Q: What does r2SCAN give for a neutral interstitial H atom in Ge<sub>2</sub>RuZr<sub>2</sub> (space group P4/mbm) (calculated in a cell of 30 atoms)?
A: The density of states within about 0.4 eV of the Fermi level is 0.334 states/eV per atom.

Task: estimate the BEEF-vdW result for a neutral interstitial Cu atom in S<sub>8</sub>Sn<sub>3</sub>Ta (space group P2/m) (24-atom host supercell, chemical potentials taken from the elemental phases) (remark: doubtful: it includes the strain energy of another functional's geometry).
Answer: formation energy -0.02 eV

Task: estimate the mBEEF result for the AlSc<sub>2</sub>Zn (110) surface (space group P4/mmm) (film thickness 4.7 Å).
Answer: density of states within about 0.2 eV of the Fermi level 1.280 states/eV per atom

Task: estimate the r2SCAN+D4 result for In replacing Hg (site 4 of 4) in Hg<sub>3</sub>Se<sub>2</sub>Te (space group Pmm2) (1 out of 12) (remark: doubtful).
Answer: substitution energy -0.61 eV

Q: What does HSEsol give for the CFe<sub>2</sub>Ge<sub>2</sub>LaY (010) surface (space group Cm) (film thickness 6.0 Å)?
A: The calculated band gap is 0.00 eV.

Task: estimate the WC result for the BrHOSr (11-20) surface (space group P6<sub>3</sub>mc) (film thickness 8.3 Å).
Answer: calculated band gap 4.49 eV

Q: What does r2SCAN-L give for a neutral missing Pb atom (site 2 of 3) in CdPb<sub>3</sub>Sn<sub>3</sub>Te<sub>7</sub> (space group P1) (28-atom host supercell, chemical potentials taken from the elemental phases) (remark: doubtful: it includes the strain energy of another functional's geometry)?
A: The formation energy is 1.33 eV.

Task: estimate the r2SCAN result for a neutral missing O atom in strontium hafnate (SrHfO<sub>3</sub>) (space group R-3c) (calculated in a cell of 30 atoms).
Answer: largest shift of a host atom 0.223 Å

Task: estimate the r2SCAN result for In replacing Zn in Co<sub>2</sub>Sc<sub>3</sub>Zn<sub>3</sub> (space group P31m) (1 out of 9).
Answer: density of states within about 0.4 eV of the Fermi level 0.774 states/eV per atom

Q: What does r2SCAN-L give for Zr6AlGaN2 (space group Amm2)?
A: The calculated band gap is 0.00 eV.

Task: estimate the r2SCAN result for BeCl<sub>3</sub>Tl (space group C2/m).
Answer: volume 25.2 Å³ per atom

Task: estimate the MS0 result for the CeCrS<sub>3</sub> (010) surface (space group Pnma) (film thickness 3.7 Å).
Answer: density of states within about 0.2 eV of the Fermi level 0.459 states/eV per atom, spin polarisation near the Fermi level 98.48 % and largest spin moment on one atom 2.000 μB